Q: What does a mean-field microkinetic model on optB88-vdW//rev-vdW-DF2 (worse than guessing on published processes) give for thermal ALD of Cu on Cu(111) from [Cu(Me-amd)]2, then Al(CH3)3 (doses: 10 Pa for 2 s then 100 Pa for 10 s, with 5 s purges, Me-amd: N,N'-dimethylacetamidinate) (remark: this model missed its lab check; the window may not be saturated; the precursor already loosens a ligand as it lands; the model has no sink for the precursor's carbon, so any that stays limits growth)?
A: The bottom of the ALD process temperature window, scan of 50–400 °C is 75 °C.

Q: What does a mean-field microkinetic model on optB88-vdW//rev-vdW-DF2 (worse than guessing on published processes) give for thermal ALD of ZrSi2 on ZrSi2(021) with Si termination (lattice axes c < a < b), ZrBr4 then Si3H8 (doses: 10 Pa for 2 s then 100 Pa for 10 s, with 5 s purges) (remark: this model missed its lab check; some by-products' volatility is assumed)?
A: The bottom of the ALD process temperature window, scan of 50–400 °C is 375 °C and the maximum ALD window temperature in a 50–400 °C scan is 400 °C.

Task: estimate the result of a mean-field microkinetic model on optB88-vdW//rev-vdW-DF2 (worse than guessing on published processes) for thermal (plasma-free) ALD of W on W(110), W(CH3)6 + H2O2 chemistry (doses: 10 Pa for 2 s then 100 Pa for 10 s, with 5 s purges) (remark: this model missed its lab check; the model has no sink for the precursor's carbon, so any that stays limits growth; saturation is unsure, as dense layers rebuild the surface).
Answer: bottom of the ALD process temperature window, scan of 50–400 °C 250 °C

Q: What does a mean-field microkinetic model on rev-vdW-DF2 (worse than guessing on published processes) give for thermal atomic layer deposition of Ru on Ru(10-11) using Ru(EtCp)2 and N2H4 (doses: 10 Pa for 2 s then 100 Pa for 10 s, with 5 s purges) (remark: this model missed its lab check; the model has no sink for the precursor's carbon, so any that stays limits growth; rests on which adsorbates are assumed to crowd each other; the precursor may go on decomposing, so the real window may end far lower; the film may be impure)?
A: The bottom of the ALD process temperature window, scan of 50–400 °C is 350 °C.

Task: estimate the result of a mean-field microkinetic model on rev-vdW-DF2 (worse than guessing on published processes) for thermal MoSi2 ALD on Si-terminated hexagonal MoSi2(10-11) using a MoCl4/Si3H8 pulse sequence (doses: 10 Pa for 2 s then 100 Pa for 10 s, with 5 s purges) (remark: this model missed its lab check; some by-products' volatility is assumed; saturation is unsure, as dense layers rebuild the surface; the precursor may go on decomposing, so the real window may end far lower; the film may be impure; a dose's limit may be the assumed depth at some temperatures).
Answer: bottom of the ALD process temperature window, scan of 50–400 °C 175 °C and maximum ALD window temperature in a 50–400 °C scan 400 °C